{"compound": "Li2AgCd", "space_group": "F-43m", "method": "SevenNet-0 (machine-learned potential)", "mean atomic volume [Å³ per atom]": 18.0}